## RbSrSnSe₃ (space group #63)
r2SCAN+rVV10 results
mean Bader basin volume (Rb): 30.1 Å³
mean Bader basin volume (Sr): 20.2 Å³
mean Bader basin volume (Sn): 24.0 Å³
mean Bader basin volume (Se): 43.4 Å³

## La₂Zn₁₅Ga₂ (space group #166)
r2SCAN meta-GGA results
mean Bader basin volume (La): 22.1 Å³
mean Bader basin volume (Zn): 15.6 Å³
mean Bader basin volume (Ga): 17.6 Å³

## C₁₇H₁₉IN₂O (space group #2)
r2SCAN+rVV10 results
mean Bader basin volume (C): 9.8 Å³
mean Bader basin volume (H): 6.4 Å³
mean Bader basin volume (O): 18.2 Å³
mean Bader basin volume (N): 11.2 Å³
mean Bader basin volume (I): 46.1 Å³

## Rb3SbH2 (space group P-1)
r2SCAN+rVV10 results
mean Bader basin volume (Rb): 32.2 Å³
mean Bader basin volume (Sb): 61.5 Å³
mean Bader basin volume (H): 16.5 Å³

## Ca3Ag8Zn (space group R3m)
r2SCAN meta-GGA results
mean Bader basin volume (Ca): 14.9 Å³
mean Bader basin volume (Ag): 23.1 Å³
mean Bader basin volume (Zn): 22.2 Å³

## Ca₂Pd₂Al₃ (space group #12)
r2SCAN meta-GGA results
mean Bader basin volume (Ca): 14.8 Å³
mean Bader basin volume (Pd): 33.0 Å³
mean Bader basin volume (Al): 15.8 Å³

## Ag₂CoPdF₆ (space group #2)
r2SCAN+U results
mean Bader basin volume (Ag): 18.4 Å³
mean Bader basin volume (Co): 8.9 Å³
mean Bader basin volume (Pd): 15.3 Å³
mean Bader basin volume (F): 11.9 Å³

## KCeThTe₆ (space group #38)
r2SCAN+rVV10 results
mean Bader basin volume (K): 22.5 Å³
mean Bader basin volume (Ce): 21.2 Å³
mean Bader basin volume (Th): 23.0 Å³
mean Bader basin volume (Te): 41.1 Å³

## SrCa₂Cu₉ (space group #166)
r2SCAN meta-GGA results
mean Bader basin volume (Sr): 17.4 Å³
mean Bader basin volume (Ca): 13.6 Å³
mean Bader basin volume (Cu): 16.8 Å³

## Sn₄OF₆ (space group #19)
r2SCAN meta-GGA results
mean Bader basin volume (Sn): 26.9 Å³
mean Bader basin volume (O): 14.1 Å³
mean Bader basin volume (F): 15.5 Å³

## La₂SnO₅ (space group #62)
r2SCAN meta-GGA results
mean Bader basin volume (La): 18.9 Å³
mean Bader basin volume (Sn): 10.8 Å³
mean Bader basin volume (O): 15.0 Å³

## Ta4GaC3 (space group P63/mmc)
r2SCAN meta-GGA results
mean Bader basin volume (Ta): 12.2 Å³
mean Bader basin volume (Ga): 18.8 Å³
mean Bader basin volume (C): 11.2 Å³